r2SCAN meta-GGA predicts that W2MoAl [Ama2] has a lattice parameter a of 4.984 Å, a b lattice parameter of 7.006 Å and a lattice parameter c of 7.005 Å.
HSE06 hybrid DFT predicts that the (101) surface plane of MgZrN₂ [No. 141] (16.0 Å film) has a computed VBM–CBM gap of 2.0 eV.
r2SCAN+D3(BJ)-ATM gives S_I (next to 4 K and 2 Na) in K₃Na₂I₅ [No. 71] (1 in 15) (remark: doubtful: it includes the strain energy of another functional's geometry) a substitution energy E_sub of 2.7 eV.
r2SCAN+D3(BJ) predicts that TaWS₂Te₂ [No. 156] (remark: doubtful: the average over energy may be far from the value at the Fermi level itself, and can even change the other way) has a density of states within about 0.4 eV of the Fermi energy of 0.474 states/eV per atom.
r2SCAN meta-GGA gives Ga_Co in natrochalcite-type NaH₃Co₂Mo₂O₁₀ (1 in 4) (remark: doubtful) a computed maximum bandgap in the neighbourhood of the Fermi energy of 0.593 eV.
DFT (PBEsol) predicts that the (100) surface plane of CaCo₂P₂ [No. 139] (3.8 Å film) has a surface energy per unit area of 1.6 J/m2.
r2SCAN+SOC gives Zn_Ge in W₃Mo₂Ge₂Si₈ [No. 12] (1 in 6) (remark: doubtful: it includes the strain energy of another functional's geometry) a substitution energy E_sub of 0.3 eV.
HSE06 hybrid DFT predicts that neutral V_P in Ta₂BP [No. 194] (32-atom cell) has a density of states within about 0.4 eV of the Fermi energy of 0.225 states/eV per atom.